According to SevenNet-l3i5 (machine-learned potential), cubic Ga3 Mn1 Sr1 in #221 has a formation energy per atom of -0.3 eV atom⁻¹.
According to LDA, tetragonal O6 Se1 Y2 in #121 (remark: doubtful: it includes the strain energy of another functional's geometry) has a formation energy per atom of -2.7 eV atom⁻¹.